DFT results

[RPBE] Mn diffusion along the Σ11 (332)[1-10] symmetric tilt grain boundary in fcc Cu (remark: the same calculation in r2SCAN missed its lab check): segregation energy from its most stable site in bulk Cu (negative if bound) = -0.15 eV